First-principles data

With hybrid DFT (HSE06), we obtain for Co2B (I4/mcm) (-0.8% biaxial strain in the (001) plane) a wavenumber of the lowest-lying optical phonon at the Brillouin zone centre (negative if imaginary) of -510.9 1/cm.

Calculations on BaF6Sn (R-3m, No. 166) with r2SCAN+D3(BJ)-ATM yield a wavenumber of the lowest-lying optical phonon at the Brillouin zone centre (negative if imaginary) of -58.00 1/cm, an ε∞ (isotropic average) of 2.288, a directionally averaged long-wavelength refractive index of 1.513 and a signed birefringence (nε − nω) of 0.028.

Calculations on As3Ga3InSb (P3m1, No. 156) with DFT (r2SCAN) yield a wavenumber of the lowest-lying optical phonon at the Brillouin zone centre (negative if imaginary) of 41.24 1/cm.

Calculations on δ-AuSn (P63/mmc, No. 194) (+2.4% equibiaxial strain in (0001)) with DFT (r2SCAN) yield a wavenumber of the lowest-lying optical phonon at the Brillouin zone centre (negative if imaginary) of 37.06 1/cm.

Calculations on HLiLu2O3 (Immm, No. 71) with MACE-MPA-0 (machine-learned potential) yield a wavenumber of the lowest-lying optical phonon at the Brillouin zone centre (negative if imaginary) of 55.83 1/cm.

Calculations on As4Ca3Pd (Immm, No. 71) (cell parameters taken from Sr3PdAs4) with DFT (r2SCAN) yield a wavenumber of the lowest-lying optical phonon at the Brillouin zone centre (negative if imaginary) of 30.57 1/cm.

With PET-OMat-S (machine-learned potential), we obtain for Al2Co3Ge2 (Immm, No. 71) a wavenumber of the lowest-lying optical phonon at the Brillouin zone centre (negative if imaginary) of 108.8 1/cm.

With HISS, we obtain for FePt5 (Cmmm, No. 65) a wavenumber of the lowest-lying optical phonon at the Brillouin zone centre (negative if imaginary) of 100.5 1/cm.